Computed values

| Compound | System | Method | Remark | Result |
|---|---|---|---|---|
| ferroelectric orthorhombic HfO₂ | (Sr_{Hf} + Sr_{Hf}) complex, charge 0, spin 1, about C1 symmetry, nucleus: O with 1 O at 2.07 Å, 2 Hf at 2.10 to 2.11 Å and 1 Sr at 2.32 Å, with the most spin | PBEsol on HSE06 geometries | the electron may be partly the host's own | a_iso(¹⁷O) -19.3 MHz; anisotropic part b of the ¹⁷O hyperfine interaction (A∥ = a_iso + 2b) -40.4 MHz; ¹⁷O quadrupole coupling constant -7.67 MHz; ∫(ρ↑ − ρ↓) dV over the atom's Voronoi cell 0.518 electrons |
| a single In adatom at a close-packed step of Ag(100) | - | transition-state theory on r2SCAN+rVV10 | this method missed its lab check on barriers | terrace hopping rate per path at 25 °C 2.1e+06 s⁻¹; terrace hopping rate per path at 100 °C 3.5e+07 s⁻¹; terrace hopping rate per path at 250 °C 8.4e+08 s⁻¹; terrace hopping rate per path at 400 °C 4.9e+09 s⁻¹ |